Formula & Case & Functional & Remark & Result \\
\hline
amorphous InGaZnO_x (In/Ga/Zn molar ratio 3/2/1) & O atom (bonded to 2 In and 2 Ga; 3.25 Å from the defect) at an O vacancy holding one H (charge -1; as H on metal; the missing O was bonded to 1 In, 1 Ga and 1 Zn; nearest metals In at 1.9 Å, Ga at 2.0 Å, Zn at 2.4 Å, In at 2.5 Å and Ga at 3.0 Å) & LAK on r²SCAN geometries & such values missed their lab check; a learned potential made the glass; it may ionize in a larger cell; metals trap two of the electrons, and in HSE06 such forms are almost never as stable as charge +1; includes a lasting rearrangement of the glass; the sign means little, as η is near 1 & oxygen-17 quadrupolar coupling C_Q -2.15 MHz \\
amorphous indium-gallium oxide (1:2 In:Ga) & O atom (bonded to 3 In; 3.52 Å from the defect) at interstitial H (charge -1; as a hydroxyl; nearest metals Ga at 2.5 Å, In at 2.6 Å, Ga at 2.8 Å, In at 2.9 Å and Ga at 2.9 Å) & r2SCAN & such values missed their lab check; a learned potential made the glass; metals trap two of the electrons, and in HSE06 such forms are almost never as stable as charge +1; includes a lasting rearrangement of the glass; the sign means little, as η is near 1 & oxygen-17 quadrupolar coupling C_Q 4.83 MHz; electric-field-gradient (EFG) asymmetry η 0.92 \\
amorphous InGaZnO_x (In/Ga/Zn molar ratio 1/3/2) & O atom (bonded to 1 Ga and 2 Zn; 3.14 Å from the defect) at an O vacancy holding one H (charge +1; as H on metal; the missing O was bonded to 2 Ga and 1 Zn; nearest metals Ga at 1.8 Å, Zn at 2.0 Å, Ga at 2.8 Å, Zn at 3.3 Å and Ga at 3.5 Å) & HSE06 on r²SCAN geometries & such values missed their lab check; a learned potential made the glass; includes a lasting rearrangement of the glass; the sign means little, as η is near 1 & oxygen-17 quadrupolar coupling C_Q 3.72 MHz \\
amorphous In-Zn oxide (In:Zn = 5:1) & O atom (bonded to 2 In and 2 Zn; 2.95 Å from the defect) at an O vacancy (charge +2; the missing O was bonded to 2 In and 1 Zn; nearest metals Zn at 2.3 Å, In at 2.3 Å, In at 2.5 Å, Zn at 3.0 Å and Zn at 3.1 Å) & HSE06 on r²SCAN geometries & such values missed their lab check; a learned potential made the glass & oxygen-17 quadrupolar coupling C_Q 1.41 MHz \\
amorphous indium-zinc oxide (1:1 In:Zn) & O atom (bonded to 4 In; 2.75 Å from the defect) at an O vacancy holding one H (charge +1; as H on metal; the missing O was bonded to 3 In and 1 Zn; nearest metals Zn at 1.8 Å, In at 2.2 Å, In at 2.3 Å, In at 2.8 Å and In at 2.9 Å) & HSE06 on r²SCAN geometries & such values missed their lab check; a learned potential made the glass & oxygen-17 quadrupolar coupling C_Q -2.56 MHz \\
amorphous InGaZnO_x (In/Ga/Zn molar ratio 1/4/1) & O atom (bonded to 3 Ga; 3.69 Å from the defect) at interstitial H (charge +1; as a hydroxyl; nearest metals Ga at 2.3 Å, In at 2.8 Å, Ga at 3.0 Å, Zn at 3.1 Å and Ga at 3.2 Å) & LAK on r²SCAN geometries & such values missed their lab check; a learned potential made the glass; includes a lasting rearrangement of the glass & oxygen-17 quadrupolar coupling C_Q 6.04 MHz \\
amorphous InGaZnO_x (In/Ga/Zn molar ratio 1/2/1) & O atom (bonded to 3 Ga and 1 Zn; 2.93 Å from the defect) at an O vacancy holding one H (charge +1; as H on metal; the missing O was bonded to 1 In and 2 Ga; nearest metals Ga at 1.8 Å, In at 2.3 Å, Zn at 2.8 Å, Zn at 2.8 Å and Zn at 3.1 Å) & HSE06 on r²SCAN geometries & such values missed their lab check; a learned potential made the glass & oxygen-17 quadrupolar coupling C_Q -2.29 MHz \\
amorphous indium-gallium oxide (2:1 In:Ga) & O atom (of a hydroxyl; neighbours Ga at 1.94 Å (which has 5 O), In at 2.26 Å (4 O), In at 2.50 Å (6 O); H at 0.983 Å; 0.98 Å from the defect) at interstitial H (charge -1; as a hydroxyl; nearest metals Ga at 2.5 Å, In at 2.7 Å, In at 2.8 Å, In at 3.0 Å and In at 3.1 Å) & LAK on r²SCAN geometries & such values missed their lab check; a learned potential made the glass; it may ionize in a larger cell; metals trap two of the electrons, and in HSE06 such forms are almost never as stable as charge +1; includes a lasting rearrangement of the glass & oxygen-17 quadrupolar coupling C_Q -6.09 MHz; electric-field-gradient (EFG) asymmetry η 0.31 \\